Compound & Case & Theory & Remark & Fermi level position above the In0.5Ga0.5As VBM where the stable charge state changes between +2 and 0 [eV] \\
\hline
V_As + H near the Al2O3/In0.5Ga0.5As(001) interface with cation termination & In0.5Ga0.5As side, 4.9 Å from interface 1, i.e. the upper (001) face of In0.5Ga0.5As with cation termination meeting Al2O3 & hybrid DFT (HSE06) & one site in one model; this method missed its lab check & 0.30 \\